[TM] B1 TiC, +1% axial strain along [110] at fixed cross-section: electronic density of states near the Fermi level (within about 0.2 eV) = 0.145 states/eV per atom, energy relative to the unstrained structure = 1.403 meV atom⁻¹, tension-positive uniaxial stress = 5.092 GPa
[hybrid DFT (HSE06)] tetragonal In₂AlSb₃ (I4/mmm), uniaxially strained by +3% along [110]: electronic density of states near the Fermi level (within about 0.2 eV) = 0.519 states/eV per atom